First-principles data

| Compound | Space group | Theory | Result |
|---|---|---|---|
| YCoPdSi2 | I-4m2 | r²SCAN + SOC | orbital moment of Co for c-axis magnetisation 0.052 Bohr magnetons; orbital moment μL of Co with magnetisation parallel to [1 1̄ 0] 0.049 Bohr magnetons |
| Fe₆ZnGe | P6̄m2, hexagonal | r²SCAN | CIE 1976 lightness 80; CIELAB red-green coordinate a* 0.00; colour coordinate b* 0.00; chroma C* 0.00 |
| Y₄Mg₅ | I4/mmm, tetragonal | r²SCAN | CIE 1976 lightness 82; CIELAB red-green coordinate a* 0.00; colour coordinate b* 2; chroma C* 2 |
| MnPd3As2 | P-1 | r²SCAN | average net Bader charge per Mn atom 0.81 e; average net Bader charge per Pd atom -0.15 e; average net Bader charge per As atom -0.18 e |
| TiSnTe₆ | C2/m, monoclinic | r²SCAN+rVV10 shifted to the HSE06 gap | computed onset–gap separation (E_onset − E_gap) 0.15 eV; optical absorption edge at 10 μm⁻¹ (direct transitions only) 1.07 eV; direct contribution to the absorption coefficient at 589 nm 54 per μm; ideal solar cell efficiency for a 0.5 μm thick absorber with direct absorption only 18.4 % |
| V₂MnFeIr₂Al₂ | P4̄m2, tetragonal | r²SCAN | average net Bader charge per V atom 1.17 e; average net Bader charge per Mn atom -0.35 e; average net Bader charge per Fe atom -0.41 e; average net Bader charge per Ir atom -2.86 e; average net Bader charge per Al atom 2.06 e |
| TaFe2Pd | P4/mmm | r²SCAN | volume 13.7 Å3/atom |
| NbCoRhPt | Pmmm, orthorhombic | r²SCAN | plasma energy ħω_p 3.45 eV; root-mean-square Fermi velocity 4.55 ×10⁵ m/s; electrical resistivity times electron MFP 22.9 ×10⁻¹⁶ Ω m²; smallest intraband plasma frequency 2.50 eV; Drude plasma energy (maximum over directions) 3.85 eV; best-axis ρλ 18.2 ×10⁻¹⁶ Ω m² |
| Ba₂CuAu | Pmc2₁, orthorhombic | r²SCAN | NN Cu–Au separation 2.73 Å; NN Ba–Cu separation 3.30 Å; NN Ba–Au separation 3.35 Å |
| Ba₂SrTe₃ | Immm, orthorhombic | r²SCAN+rVV10 | Vzz(Ba) -0.87 ×10²¹ V/m²; electric field gradient asymmetry η at the barium nucleus 0.88; magnitude of CQ(Ba) 4.97 MHz; frequency of the uppermost Ba NQR line 2.78 MHz; Vzz(Sr) 1.45 ×10²¹ V/m²; electric field gradient asymmetry η at the strontium nucleus 0.49 |
| Pd3AuBi | P21/m | r²SCAN | per-atom electron population of the occupied Bi(6p) states 3.1; occupied Bi 6p band center relative to the Fermi level -4.19 eV |
| Mg5Ir3 | Cmmm | r²SCAN | per-atom electron population of the occupied Ir(5d) states 8.7; occupied Ir 5d band center relative to the Fermi level -2.08 eV |
| KY₂CuBr₈ | P1̄, triclinic | r²SCAN+rVV10 | in-plane effective electron mass m*e,∥ 1.0 m0; conduction-band density-of-states effective mass 5.2 m0; effective density of states at the conduction band edge at 300 K 2.9e+20 cm⁻³; energy separation to the next conduction band 0.45 eV; hole mass 11 m0; in-plane hole effective mass 13 m0 |
| DyMoO₄Cl | C2/m, monoclinic | r²SCAN | conduction-band effective mass 1.50 m0 |
| C₇H₄OCl₂ | P2₁, monoclinic | r²SCAN+rVV10 | Vzz(O) -17.7 ×10²¹ V/m²; electric field gradient asymmetry η at the oxygen nucleus 0.35; magnitude of CQ(O) 11.0 MHz; frequency of the uppermost O NQR line 3.22 MHz |
| MgRh₁₄Cu | P4/mmm, tetragonal | r²SCAN | closest Rh–Rh contact distance 2.66 Å; NN Mg–Rh separation 2.69 Å; NN Rh–Cu separation 2.69 Å |
| IrSn₂ | Cmce, orthorhombic | r²SCAN | volume-normalized absorption cross section of a small nanosphere in water (400–700 nm) 12 μm²/μm³; volume-normalized absorption cross section of a small nanosphere in water (700–1350 nm) 7.0 μm²/μm³ |
| UPu₅P₆ | C2/m, monoclinic | r²SCAN | local magnetic moment on U 2.10 Bohr magnetons |
| Cs₃Li₂YBr₉ | P3̄m1, trigonal | r²SCAN+rVV10 | formation energy -1.86 eV atom⁻¹ |
| La₅AuSe₄ | Immm, orthorhombic | r²SCAN+rVV10 | width of the hyperbolic frequency range 0.00 eV; absorptive part ε2 of the interband dielectric function averaged from 800 to 2500 nm 27 |
| Ba₂MnCmO₆ | Fm3̄m, cubic | r²SCAN+U | N(EF) including spin-orbit coupling 0.27 per eV per atom |
| CrV(P₂O₇)₂ | P1, triclinic | r²SCAN+U | local magnetic moment on Cr 2.41 Bohr magnetons; local magnetic moment on V 0.06 Bohr magnetons |
| Pd₅AlP | P4/mmm, tetragonal | r²SCAN | Vzz(Al) -0.16 ×10²¹ V/m²; electric field gradient asymmetry η at the aluminum nucleus 0.00; magnitude of CQ(Al) 0.573 MHz; frequency of the uppermost Al NQR line 0.172 MHz; Vzz(P) 0.22 ×10²¹ V/m²; electric field gradient asymmetry η at the phosphorus nucleus 0.00 |
| Rb₃Tl₂US₆ | C2/m, monoclinic | r²SCAN+rVV10 | magnetic moment 0.08 μB per atom |